Calculated properties

With LDA, we obtain for monolayer HfOCl₂ in the NbOI₂ structure (optimized from a polar starting geometry) (remark: not checked against measurements; it has no polar well) a calculated band-gap energy of 2.24 eV.
Calculations on layered hexagonal phase of Zn₀.₆₇Mg₀.₃₃O with aluminum on 12.5% of the cation sites and a compensating cation-vacancy concentration of 6.25% of those sites, constrained to stay flat (σ = 0, single SQS configuration, Zn₂₃Mg₁₆Al₆O₄₈) with LDA (remark: the same calculation in HSE06 missed its lab check) yield a calculated band-gap energy (counting any defect levels) of 1.64 eV.
With HSE06 on r2SCAN+rVV10 geometries, we obtain for B1-phase GaN with Zn occupying 37.5% and Mo occupying 12.5% of cation sites (σ = 0, single SQS configuration, Ga₂₄Zn₁₈Mo₆N₄₈) (remark: this method missed its lab check) a calculated band-gap energy (counting any defect levels) of 1.69 eV.
Calculations on magnesium-doped ZnS, hexagonal BN-like polymorph with planarity enforced, 50% cation-site doping (σ = 0, single SQS configuration, Zn₂₄Mg₂₄S₄₈) with GGA-PBEsol (remark: the same calculation in HSE06 missed its lab check) yield a calculated band-gap energy (counting any defect levels) of 1.71 eV.
With HSE06 on r2SCAN+rVV10 geometries, we obtain for Zn-doped polar orthorhombic ZrO₂ (Pca2₁) with Zn on 3.12% of cation sites and charge-compensating vacancies on 1.56% of O sites (film orientation (001), biaxial strain 0%, one Zr₃₁ZnO₆₃ SQS, switching path: uniform, polar ↔ spacer layer swap) a calculated band-gap energy (at the transition state) of 5.32 eV.
With GGA-PBEsol, we obtain for La-doped polar orthorhombic HfO₂ (Pca2₁) with La on 6.25% of cation sites and charge-compensating vacancies on 1.56% of O sites (in-plane lattice fixed to the polar phase's (111) plane at -3% biaxial strain, most stable orientation of this phase, one Hf₃₀La₂O₆₃ special quasirandom structure) (remark: not checked against measurements) a calculated band-gap energy (counting any defect levels) of 3.71 eV.
With HSE06 on r2SCAN+rVV10 geometries, we obtain for α-PbO2-type TiO2 with 1 P for Ti and 1 N for O in 16 formula units (lowest arrangement found, stress-free, space group P1) (remark: not checked against measurements; the α-PbO2-type cell's phonons weren't tested) a calculated band-gap energy of 3.59 eV.
Calculations on wz-AlN:Ga,Gd with 4.17% Ga and 4.17% Gd as percentages of all cation sites (σ = 0, single SQS configuration, Al₄₄Ga₂Gd₂N₄₈) with r2SCAN+rVV10 (remark: the same calculation in HSE06 missed its lab check; 4f levels left out) yield a calculated band-gap energy (counting any defect levels) of 4.37 eV.